Calculated properties

When Y3ScPd12 (#123) is calculated with r2SCAN, the Bader volume averaged over Y sites is 13.2 Å³, the Bader volume averaged over Sc sites is 10.0 Å³ and the Bader volume averaged over Pd sites is 18.3 Å³.

We ran r2SCAN+rVV10 on ZnBrCl (#36) and found that its Bader volume averaged over Zn sites is 12.8 Å³, its Bader volume averaged over Br sites is 37.3 Å³ and its Bader volume averaged over Cl sites is 30.4 Å³.

We ran r2SCAN on MgAu14Sn (#38) and found that its Bader volume averaged over Mg sites is 5.6 Å³, its Bader volume averaged over Au sites is 18.7 Å³ and its Bader volume averaged over Sn sites is 18.1 Å³.

When cadmium hydrazinium sulfate (Cd(N2H5)2(SO4)2) (#2) is calculated with r2SCAN+rVV10, the Bader volume averaged over Cd sites is 14.5 Å³, the Bader volume averaged over N sites is 11.6 Å³, the Bader volume averaged over H sites is 2.5 Å³, the Bader volume averaged over S sites is 3.6 Å³ and the Bader volume averaged over O sites is 15.9 Å³.

We ran r2SCAN on Ag5Zn3 (#123) and found that its Bader volume averaged over Ag sites is 17.6 Å³ and its Bader volume averaged over Zn sites is 13.3 Å³.

We ran r2SCAN+rVV10 on C17H14Cu2I2NP (#2) and found that its Bader volume averaged over N sites is 12.9 Å³, its Bader volume averaged over H sites is 6.7 Å³, its Bader volume averaged over Cu sites is 14.3 Å³, its Bader volume averaged over C sites is 11.5 Å³, its Bader volume averaged over P sites is 11.0 Å³ and its Bader volume averaged over I sites is 46.7 Å³.

We ran r2SCAN on KSr2F6 (#71) and found that its Bader volume averaged over K sites is 19.6 Å³, its Bader volume averaged over Sr sites is 16.5 Å³ and its Bader volume averaged over F sites is 16.3 Å³.

When TaCuSi (#74) is calculated with r2SCAN, the Bader volume averaged over Ta sites is 14.8 Å³, the Bader volume averaged over Cu sites is 11.6 Å³ and the Bader volume averaged over Si sites is 13.6 Å³.

We ran r2SCAN on Ba2InAl4Ge3 (#115) and found that its Bader volume averaged over Ba sites is 26.7 Å³, its Bader volume averaged over In sites is 29.6 Å³, its Bader volume averaged over Al sites is 15.1 Å³ and its Bader volume averaged over Ge sites is 32.2 Å³.

We ran r2SCAN on Rh2TaIn (#47) and found that its Bader volume averaged over Rh sites is 17.9 Å³, its Bader volume averaged over Ta sites is 13.3 Å³ and its Bader volume averaged over In sites is 15.7 Å³.

We ran r2SCAN on Cs2Li3AlO4 (#72) and found that its Bader volume averaged over Cs sites is 29.9 Å³, its Bader volume averaged over Li sites is 3.0 Å³, its Bader volume averaged over Al sites is 3.6 Å³ and its Bader volume averaged over O sites is 18.3 Å³.

We ran r2SCAN+rVV10 on Na2PdCl5 (Cmcm) and found that its Bader volume averaged over Na sites is 9.2 Å³, its Bader volume averaged over Pd sites is 14.1 Å³ and its Bader volume averaged over Cl sites is 31.4 Å³.

We ran r2SCAN on enargite-type Cu3SbS4 and found that its Bader volume averaged over Cu sites is 13.7 Å³, its Bader volume averaged over Sb sites is 20.0 Å³ and its Bader volume averaged over S sites is 23.4 Å³.

When LiTl3Pu2S6 (#12) is calculated with r2SCAN+rVV10, the Bader volume averaged over Li sites is 4.2 Å³, the Bader volume averaged over Tl sites is 29.0 Å³, the Bader volume averaged over Pu sites is 18.7 Å³ and the Bader volume averaged over S sites is 28.9 Å³.

When CdZn4S5 (#156) is calculated with r2SCAN, the Bader volume averaged over Cd sites is 19.4 Å³, the Bader volume averaged over Zn sites is 13.3 Å³ and the Bader volume averaged over S sites is 26.8 Å³.

When CsV5Se8 (#12) is calculated with r2SCAN, the Bader volume averaged over Cs sites is 33.0 Å³, the Bader volume averaged over V sites is 10.7 Å³ and the Bader volume averaged over Se sites is 28.0 Å³.

When PtAuZn (Amm2) is calculated with r2SCAN, the Bader volume averaged over Pt sites is 18.0 Å³, the Bader volume averaged over Au sites is 17.5 Å³ and the Bader volume averaged over Zn sites is 10.7 Å³.

We ran r2SCAN on Sr2Pd6AuGe (#12) and found that its Bader volume averaged over Sr sites is 19.2 Å³, its Bader volume averaged over Pd sites is 21.7 Å³, its Bader volume averaged over Au sites is 25.2 Å³ and its Bader volume averaged over Ge sites is 16.4 Å³.

We ran r2SCAN on SrAgZn2Al (#44) and found that its Bader volume averaged over Sr sites is 19.5 Å³, its Bader volume averaged over Ag sites is 28.0 Å³, its Bader volume averaged over Zn sites is 21.0 Å³ and its Bader volume averaged over Al sites is 16.1 Å³.

We ran r2SCAN on HfZr2Ir2CuAl3 (#38) and found that its Bader volume averaged over Hf sites is 13.5 Å³, its Bader volume averaged over Zr sites is 13.5 Å³, its Bader volume averaged over Ir sites is 28.6 Å³, its Bader volume averaged over Cu sites is 24.1 Å³ and its Bader volume averaged over Al sites is 10.2 Å³.

We ran r2SCAN on Ta5Nb2Mn (Pbam) and found that its Bader volume averaged over Ta sites is 18.1 Å³, its Bader volume averaged over Nb sites is 16.8 Å³ and its Bader volume averaged over Mn sites is 15.6 Å³.

When Sc3Au4Zn2Ga2 (#164) is calculated with r2SCAN, the Bader volume averaged over Sc sites is 11.4 Å³, the Bader volume averaged over Au sites is 26.8 Å³, the Bader volume averaged over Zn sites is 16.2 Å³ and the Bader volume averaged over Ga sites is 15.9 Å³.

When VTe3 (#11) is calculated with r2SCAN+rVV10, the Bader volume averaged over V sites is 11.8 Å³ and the Bader volume averaged over Te sites is 33.3 Å³.

When Ba2SrGaO (#123) is calculated with r2SCAN+rVV10, the Bader volume averaged over Ba sites is 29.8 Å³, the Bader volume averaged over Sr sites is 22.1 Å³, the Bader volume averaged over Ga sites is 51.7 Å³ and the Bader volume averaged over O sites is 16.1 Å³.

When LaY2Ni9 (#166) is calculated with r2SCAN, the Bader volume averaged over La sites is 19.2 Å³, the Bader volume averaged over Y sites is 14.3 Å³ and the Bader volume averaged over Ni sites is 14.0 Å³.

When TbHSe (P-6m2) is calculated with r2SCAN, the Bader volume averaged over Tb sites is 15.5 Å³, the Bader volume averaged over H sites is 7.5 Å³ and the Bader volume averaged over Se sites is 27.3 Å³.

We ran r2SCAN+rVV10 on KLiUSe3 (#63) and found that its Bader volume averaged over K sites is 21.8 Å³, its Bader volume averaged over Li sites is 3.5 Å³, its Bader volume averaged over U sites is 20.9 Å³ and its Bader volume averaged over Se sites is 38.2 Å³.

We ran r2SCAN on Ag8Te3Se (P1) and found that its Bader volume averaged over Ag sites is 20.3 Å³, its Bader volume averaged over Te sites is 30.9 Å³ and its Bader volume averaged over Se sites is 25.2 Å³.

When MgCoF4 (I-42m) is calculated with r2SCAN+U, the Bader volume averaged over Mg sites is 4.8 Å³, the Bader volume averaged over Co sites is 9.2 Å³ and the Bader volume averaged over F sites is 12.5 Å³.

We ran r2SCAN on BaIr2GaAs (I4mm) and found that its Bader volume averaged over Ba sites is 25.7 Å³, its Bader volume averaged over Ir sites is 21.6 Å³, its Bader volume averaged over Ga sites is 17.7 Å³ and its Bader volume averaged over As sites is 19.8 Å³.

When Sr4O3F2 (#12) is calculated with r2SCAN, the Bader volume averaged over Sr sites is 17.7 Å³, the Bader volume averaged over O sites is 19.4 Å³ and the Bader volume averaged over F sites is 17.5 Å³.

We ran r2SCAN on Sc3OS (Cmcm) and found that its Bader volume averaged over Sc sites is 13.9 Å³, its Bader volume averaged over O sites is 13.6 Å³ and its Bader volume averaged over S sites is 23.0 Å³.